First-principles data

transition-state theory on r2SCAN+rVV10 gives Ta_1 on Cu(110) (remark: this method missed its lab check on barriers; the adatom is metastable, as it's lower once it enters or rearranges the surface) a hop frequency per pathway in the second easiest direction at 25 °C of 5.2e-26 s⁻¹, a hop frequency per pathway in the second easiest direction at 100 °C of 2.1e-18 s⁻¹, a hop frequency per pathway in the second easiest direction at 250 °C of 9.5e-10 s⁻¹ and a hop frequency per pathway in the second easiest direction at 400 °C of 6.1e-05 s⁻¹.